{"compound": "LaCrZr2N4", "space_group": "Cmcm", "method": "DFT (r2SCAN)", "electrons per atom (filled shells, Zr 4d)": 2.3, "band centre from the Fermi level (filled shells, Zr 4d) [eV]": -3.92, "electrons per atom (filled shells, N 2p)": 4.1, "band centre from the Fermi level (filled shells, N 2p) [eV]": -4.64}
{"compound": "intermetallic ZrPd14In", "space_group": "P4/mmm", "method": "DFT (r2SCAN)", "electrons per atom (filled shells, In 5p)": 2.0, "band centre from the Fermi level (filled shells, In 5p) [eV]": -3.80}
{"compound": "intermetallic SrMg5Ag2", "space_group": "Immm", "method": "DFT (r2SCAN)", "electrons per atom (filled shells, Ag 4d)": 9.9, "band centre from the Fermi level (filled shells, Ag 4d) [eV]": -5.37}
{"compound": "intermetallic YGaSn", "space_group": "I41md", "method": "DFT (r2SCAN)", "electrons per atom (filled shells, Sn 5s)": 1.2, "band centre from the Fermi level (filled shells, Sn 5s) [eV]": -8.54, "electrons per atom (filled shells, Sn 5p)": 2.8, "band centre from the Fermi level (filled shells, Sn 5p) [eV]": -3.53}